Simulation summary

HfNiP (hafnium nickel phosphide) in P-6m2, #187, -1.2% (0001) biaxial strain by HSE06 -> softest optical mode frequency at q = 0 (negative if unstable) 143.0 1/cm
RuRhCdSn in F-43m by r²SCAN (remark: without LO-TO splitting) -> highest-frequency Γ mode without LO–TO splitting 194 1/cm
CsOsF6 (cesium osmium fluoride) in R-3m, #166 by MACE-MPA-0+D3(BJ) (machine-learned potential) -> average volume per atom 20 Å^3/atom
Cs3CuF6 in P-1, at 4 GPa by SevenNet-l3i5 (machine-learned potential) (remark: doubtful) -> average volume per atom 19 Å^3/atom
Cs2YSbTe4 in P2/m, #10 by PBEsol -> formation energy -1.0 eV per atom
CsRbAuP (cesium rubidium gold phosphide) in P2_1/m, #11 by PBEsol -> average volume per atom 32 Å^3/atom
ZrVS3Se in P3m1, #156, keeping the ZrSnS3Se lattice by r2SCAN+rVV10 -> nearest-neighbor distance averaged over all atoms 2.529 Å, V-site bond length averaged over the 6 nearest neighbours 2.520 Å
Hf-Ti-Hg compound HfTi2Hg3 in P4/mmm, #123 by r²SCAN (remark: without LO-TO splitting) -> highest-frequency Γ mode without LO–TO splitting 196 1/cm
Pd, uniaxially strained by +0.8% along [111] by r²SCAN -> ρ(300 K) 10 μΩ-cm [expt.: unstrained Pd (fcc, Fm-3m): resistivity 10.8 μΩ cm (273 K)]
V6Sn2O in Fm-3m by PBEsol -> near-Fermi-level density of states (DOS, window half-width ≈ 0.2 eV) 1.485 states/eV per atom
D022 VNi3 in I4/mmm, #139 by LDA -> softest optical mode frequency at q = 0 (negative if unstable) 220.0 1/cm
SrCd2C3N6 in C2/m by TASK -> effective mass of electrons 0.86 m₀